Simulation summary

DFT-PBEsol predicts that As substituting for Sb in Cu5Sb [C2/m] (1 in 6) has a density of states within about 0.4 eV of the Fermi energy of 0.286 states/eV per atom.

hybrid DFT (HSE06) gives a neutral C-on-N antisite (site 3 of 3) in Zr4CN3 [P-1] (32-atom cell) a density of states within about 0.4 eV of the Fermi energy of 0.231 states/eV per atom.

WC gives the (110) surface of WPt3Ni [C2/c] (8.4 Å film) (remark: doubtful: it includes the strain energy of another functional's geometry) a surface formation energy of 2.69 J m-2.

PET-OMat-S (machine-learned potential) gives YAgCuIn [F-43m] a cell volume per atom of 19.9 Å3/atom.

BEEF-vdW gives a two-dimensional structure of CuC4N2H4Cl2 [C2/m] (2 layers) a largest single-site spin moment (m_max) of 0.524 μ_B.

DFT (r2SCAN) gives a (001) slab of SnSr2 [Pnma] (15.0 Å film) a mean nearest-neighbour distance of 3.342 Å, a film thickness t from the outermost nuclear positions of 13.28 Å and a closest atom–atom distance of 3.298 Å.

DFT-PBEsol gives a Ta_Mo center in AlPd6Mo [P4/mmm] (1 in 4) a density of states within about 0.4 eV of the Fermi energy of 0.591 states/eV per atom, a spin polarization near the Fermi level of 16.36 %, a net spin magnetisation per cell of 2.238 μ_B and a largest single-site spin moment (m_max) of 0.676 μ_B.

hybrid DFT (HSE06) gives a (110) slab of SnGe2 [Imma] (9.9 Å film, hydrogen-capped) (remark: doubtful: it includes the strain energy of another functional's geometry) a surface energy γ relative to the bulk crystal and gas-phase H2 of 0.330 J m-2.

v2-sregTM predicts that Al3Pt2SrBa [Cm] has a density of states within about 0.4 eV of the Fermi energy of 0.502 states/eV per atom.

AM05 gives Li2MgIn [Fm-3m] a density of states within about 0.4 eV of the Fermi energy of 0.296 states/eV per atom.

BEEF-vdW gives an Ag_Ni center in Ga2NiBa [Cmcm] (1 in 8) (remark: doubtful: it includes the strain energy of another functional's geometry) a substitution energy of 0.57 eV.

hybrid DFT (HSE06) predicts that the (010) surface of Pd2AsTe [P21/c] (16.1 Å film) has a work function Φ of 5.11 eV.